compound & space group & functional & result \\
\hline
ZnGa2Se3S & P1 & r2SCAN + spin-orbit coupling & ΔSO 0.32 eV; valence-band spin-splitting energy 0.00 meV; valence-band spin-splitting strength αv 0.11 eV Å; magnitude of the conduction-band spin splitting 0.00 meV; CB spin-splitting coefficient α 0.13 eV Å \\
AlGaZnSe4 & I-4, No. 82 & r2SCAN + spin-orbit coupling & ΔSO 0.36 eV; valence-band spin-splitting energy 0.00 meV; magnitude of the conduction-band spin splitting 0.00 meV; CB spin-splitting coefficient α 0.08 eV Å \\